compound, symmetry, system, method, electron affinity [eV], lab value
2H-SnS2, P-3m1, "sheet, 5 layers", HSEsol, 5.11, SnS2 (P-3m1): electron affinity = 4.2 eV